With ωB97M-V//r2SCAN+rVV10, we obtain for the reaction O-AlBr2* + H2O → O-AlBr(OH)* + HBr (co-reactant's ligand exchange; following O-H* + AlBr3 → O-AlBr2* + HBr; the grafted Al is bonded to one O and two OH of the surface) on hydroxylated α-Al2O3(0001), with 15.3 bridging OH per nm² (1.37 nm² cell) (remark: r2SCAN+rVV10 missed its lab check on barriers; a lower path may exist; other bonds change too; the saddle may be that of another motion) an energetic span δE, max(Ej − Ei) with state j after state i, desorption included of 0.96 eV.

With r2SCAN+rVV10, we obtain for the ligand transfer F* + CCl4 → Cl* + CFCl3, which hands Cl to a top Hf atom (originally bonded to 6 F) on (100) HfF4 surface (1.52 nm^2 surface supercell) (remark: this method missed its lab check on barriers; a more strongly bound state lies off this path) a highest overall barrier between any state and a later state, with the desorption step counted of 0.46 eV.

Calculations on O migration toward the Al/Ru-terminated (110) face of RuAl from just beneath it (oxygen overlayer of 10.5 atoms/nm² (8 per cell), most loosely bound atom migrating from its most stable interstitial site in the top 2.15 Å to its most stable adsorption site, others left adsorbed) with BEEF-vdW on rescaled rev-vdW-DF2 geometries (remark: not checked against measurements; the saddle leads to a state with another adatom moved) yield an overall activation barrier Ea (not ZPE-corrected) of 0.39 eV.

With RPBE//r2SCAN+rVV10, we obtain for the ligand transfer F* + Sn(CH3)4 → CH3* + SnF(CH3)3, which hands CH3 to a top Zn atom (originally bonded to 4 F and 1 O) on fluorinated (10-10)-oriented wurtzite ZnO, fluorine areal density 11.9×10¹⁴ cm⁻² (1.34 nm^2 surface supercell) (remark: r2SCAN+rVV10 missed its lab check on barriers; a more strongly bound state lies off this path; the surface is metastable, as it has a lower form) a highest overall barrier between any state and a later state, with the desorption step counted of 1.68 eV.

With HSE06-D3(BJ)//r2SCAN+rVV10 with a ωB97M-V cluster correction, we obtain for the etch step (*Si)(*SiH)2Si• + F2(g) → (*Si)(*SiH)2SiF + F(g) (the dangling bond taking F from F2) on Si(110) surface with each topmost Si atom bonded to one H atom (supercell cross-section 1.25 nm²) (remark: r2SCAN+rVV10 missed its lab check on barriers; no saddle was found; other bonds change too; semilocal DFT tends to lower or remove radicals' barriers) a maximum energy increase from any state to any later state along the reaction path, counting desorption of 3.60 eV.

With RPBE//r2SCAN+rVV10, we obtain for the etch step (*Ge)GeF3 + F(g) → *Ge• + GeF4(g) (F• breaking the last Ge-Ge back bond; once the site has reacted with 2 F2) on Si0.5Ge0.5(100)-(2×1) surface, each dimer atom capped by one F (1.22 nm^2 surface supercell) (remark: r2SCAN+rVV10 missed its lab check on barriers; no saddle was found; one random arrangement of the alloy; other bonds change too; semilocal DFT tends to lower or remove radicals' barriers) a highest overall barrier between any state and a later state, with the desorption step counted of 0.00 eV.

Calculations on bulkward diffusion of O at ε-TaN(10-11) (N termination) (8 O adatoms per cell (9.5 per nm²), the least tightly bound one going from its lowest-energy adsorbed state to its lowest-energy absorbed state up to 2.15 Å deep, the rest staying on the surface) with RPBE on rescaled rev-vdW-DF2 geometries (remark: not checked against measurements; the layer reconstructs the surface, and other reconstructions may be lower; metastable, as a structure with a displaced host atom lies lower; the highest saddle may be that of a move along the surface; the saddle leads to a state with a displaced host atom) yield an overall activation barrier Ea (not ZPE-corrected) of 2.07 eV.

With RPBE on rescaled rev-vdW-DF2 geometries, we obtain for inward migration of O at the Si-terminated t-MoSi2(112) surface (8 O adatoms per cell (9.7 per nm²), the least tightly bound one going from its lowest-energy adsorbed state to its lowest-energy absorbed state up to 2.15 Å deep, the rest staying on the surface) (remark: not checked against measurements; the layer reconstructs the surface, and other reconstructions may be lower; metastable, as a structure with another adatom moved lies lower) an overall activation barrier Ea (not ZPE-corrected) of 1.47 eV.